DFT results

1. Sn2PbGe3Se6, free-standing 2D crystal: rSCAN (remark: doubtful: it includes the strain energy of another functional's geometry) mixing enthalpy ΔH_mix with respect to SnGeSe2 and PbGeSe2 in the same 2D structure -0.769 meV per atom